formula	symmetry	theory	result	experiment
Y3Ni2Al9	Immm	r2SCAN	formation energy -0.55 eV per atom	-
Ag24TaSb7S32	No. 8	r²SCANh	formation energy -0.26 eV per atom	-
wurtzite InSb	No. 186	r²SCAN+rVV10	computed band gap 0.11 eV	InSb (cubic, F-43m): band gap = 0.18 eV (300 K)
AgCu15Ga16Te16S16	P1	r²SCANh	computed band gap 1.59 eV	-